Q: What does PBEsol+DMFT at 600 K with a fixed double counting give for monoclinic Rh3Si5Y2 (C2/c, monoclinic)?
A: The magnetic ions' share of the states at the poorer edge of the gap by DMFT, taken as 0 if there is no gap or a wide band sets it is 0.00 %.

In the lab, CoKO2 (P4/nmm) shows a density of 3.65 g/cm³ (tetragonal, powder, directly measured, not X-ray density).
Q: What does HSE06 give for tetragonal CoKO2 (P4/nmm, tetragonal)?
A: The calculated least direct gap is 3.24 eV and the density is 3.75 g/cm³.